C₁₉H₁₈ClNO (space group P1̄, triclinic) was studied in r2SCAN+rVV10, where its hole eff. mass (9° from [110]) equals 4.1 m_e and its hole mass 17° off the a-axis equals 12 m_e. Within DFT-r2SCAN, Ca₅Cd₃ (space group P4/mmm, tetragonal) is found to have a mean atoms-in-molecules (AIM) basin volume for Ca of 19.4 Å³ and a mean atoms-in-molecules (AIM) basin volume for Cd of 52.1 Å³.